{"compound": "monoclinic Cs2Cu3CoF12", "space_group": "C2/m", "method": "r2SCAN+U", "minimum cobalt–fluorine bond distance d_min [Å]": 1.84, "minimum copper–fluorine bond distance d_min [Å]": 1.90, "minimum cesium–fluorine bond distance d_min [Å]": 3.02}
{"compound": "orthorhombic Ta4VRu3", "space_group": "Pmmm", "method": "r²SCAN", "interband contribution to ε_2 at 0.5 eV": 60, "interband contribution to ε_2 at 0.75 eV": 47, "interband contribution to ε_2 at 1 eV": 41, "interband contribution to ε_2 at 1.25 eV": 40, "interband contribution to ε_2 at 1.5 eV": 36, "interband contribution to ε_2 at 2 eV": 31}